transition-state theory on HSE06-D3(BJ)//r2SCAN+rVV10 predicts that the reaction O-[C3H9Si]* + Ta(NMe2)5 → O-Ta(NMe2)4* + [C3H9Si]NMe2 (Ta(NMe2)5 = pentakis(dimethylamido)tantalum) at a full inhibitor layer of (dimethylamino)trimethylsilane (bound by SiMe3(NMe2) + H* → SiC3H9* + C2H7N; 0.7 per nm²) on methylated a-SiO2 slab modeling SiOCH, bearing 2.8 Si-CH3 groups and 1.4 OH groups per nm² (surface cell area 1.45 nm², p = 10 Pa) (remark: not checked against measurements; a higher saddle may lie on the way; from a constrained structure, not a true saddle; one patch of a glass that a learned potential made; the slab may have a lower form; with estimated vibrations) has a log10 of the rate constant from the adsorbed state in s⁻¹ at 250 °C of -13.4.